Computed values

Formula; Space group; Functional; Result
CeTeO5; C2/c; DFT (r2SCAN); "cerium electric field gradient (V_zz) -11.8 ×10²¹ V/m²; cerium electric field gradient (EFG) asymmetry parameter 0.22; tellurium electric field gradient (V_zz) 20.3 ×10²¹ V/m²; tellurium electric field gradient (EFG) asymmetry parameter 0.39"
trigonal lithium thallium technetium chloride (LiTlTcCl6); P-31c; r2SCAN+rVV10; m_e* 8.10 m_e